{"formula": "clean Cu(110) single-crystal surface", "case": "ordered monolayer of the thiol C8H18S (R-SH → RS* + ½ H2, R = octyl), grafting density 4.46 molecules/nm², 2 per simulation cell", "xc": "r2SCAN+rVV10 on rev-vdW-DF2 geometries", "remark": "this kind of calculation missed its lab check; without the metal adatoms that real thiolates bind; such changes were mostly too negative; a thicker slab binds a little more weakly", "work function change upon coating [eV]": -0.60}
{"formula": "clean GaAs(110) surface", "case": "F atom (bonded to C; 2.3 Å above the adsorbate-free surface's top heavy atom; one of 3 alike) of intact adsorbed hexafluoroacetylacetone (enol), surface concentration Γ = 0.74 nm⁻²", "xc": "r2SCAN ΔSCF on r2SCAN+rVV10 geometries", "remark": "not checked against measurements", "F 1s binding energy shift with respect to F bonded to C in Hhfac vapor, average of 3 like atoms [eV]": -1.89, "initial-state part of the F 1s shift (relative to F bonded to C in gaseous Hhfac, a mean over 3 such atoms) [eV]": -0.31, "final-state (screening) part of the F 1s shift (relative to F bonded to C in gaseous Hhfac, a mean over 3 such atoms) [eV]": -1.58}
{"formula": "β-Si3N4(0001) with 6.0 NH2 and 6.0 NH per nm²", "case": "band of the Si-N stretch of NH2 bonded to Si (one mode per cell) at the reacting site before the step N-MoCl4* + NH3 → N-MoCl3(NH2)* + HCl (earlier: MoCl5 binds at N-H and loses Cl as HCl; one surface proton had also moved), 1.5 nm² cell", "xc": "PBEsol", "remark": "not checked against measurements", "surface-normal component of the infrared intensity per cell [km/mol]": 9.8}
{"formula": "Zn-precovered Mo(110) (14.3 Zn per nm²) with adsorbed MoOF4", "case": "surface cell area 1.12 nm²", "xc": "RPBE//rev-vdW-DF2", "remark": "the same calculation in rev-vdW-DF2 missed its lab check on clean surfaces; it may split as it lands; it binds differently on the clean surface", "E_ads − E_ads(clean surface), positive if weaker [eV]": 1.71}
{"formula": "H2O on iridium(111) with a Me-amd precoverage of 2.5 per nm²", "case": "1.61 nm² cell, Me-amd: N,N'-dimethylacetamidinate", "xc": "rev-vdW-DF2", "remark": "this method missed its lab check on clean surfaces", "adsorption energy E_ads (negative = bound) [eV]": -0.57}
{"formula": "the gas-phase dissociative ionization e⁻ + WOCl4(thf) → WCl4(thf)⁺ + O + 2 e⁻", "case": "thf: tetrahydrofuran", "xc": "r2SCAN-D4//ωB97X-D3(BJ)", "remark": "not checked against measurements", "thermochemical threshold at 0 K [eV]": 13.27}
{"formula": "ZnO:Mo (P6_3mc, N_Mo = 5.9×10²⁰ cm⁻³, substitutional on 1.39% of the Zn sublattice)", "case": "neutral dopants in a periodic supercell, lattice constants fixed at the undoped r2SCAN values, 3m site symmetry, without SOC", "xc": "LAK on r2SCAN geometries", "remark": "the same calculation in HSE06 missed its lab check; the Fermi level is uncertain", "Fermi level position above the VBM [eV]": 2.618, "increase in the optical absorption threshold energy [eV]": 1.291}
{"formula": "ZrC", "sg": "Fm-3m, no. 225", "case": "vacancy-mediated Pt diffusion, substitutional on the Zr site, paired with V_Zr", "xc": "RPBE on r2SCAN geometries", "remark": "not checked against measurements; a lower path may be missing; activation energies built on it missed their lab check", "migration energy for three-dimensional diffusion [eV]": 5.60, "maximum saddle-point energy of the dopant-moving jumps, with the lowest dopant–vacancy pair as zero [eV]": 4.06}